## amorphous oxide with a metal composition of In:Ga:Zn = 3:1:2, O atom (neighbours Ga at 1.86 Å (which has 4 O), In at 2.08 Å (6 O), In at 2.20 Å (6 O); 2.85 Å from the defect) at an O vacancy holding one H (charge -1; as H on metal; the missing O was bonded to 1 In, 1 Ga and 2 Zn; nearest metals Ga at 2.0 Å, Zn at 2.1 Å, Zn at 2.1 Å, In at 2.5 Å and Ga at 3.3 Å)
r2SCAN ΔSCF results
remark: not checked against measurements; a learned potential made the glass; it may ionize in a larger cell; metals trap two of the electrons, and in HSE06 such forms are almost never as stable as charge +1; without the cell's charged background, about 0.2 eV higher per unit of positive charge
O 1s XPS binding energy shift vs. the mean over O atoms in the defect-free film: -0.26 eV

## non-crystalline Ga-Zn oxide of metal composition Ga:Zn = 1:2, O atom (neighbours Zn at 1.86 Å (which has 4 O), Zn at 1.88 Å (4 O), Zn at 1.91 Å (4 O)), quenched sample no. 6, free of defects
HSE06 ΔSCF on r2SCAN geometries results
remark: not checked against measurements; a learned potential made the glass
O 1s XPS binding energy shift vs. the mean over O atoms in the defect-free film: -0.84 eV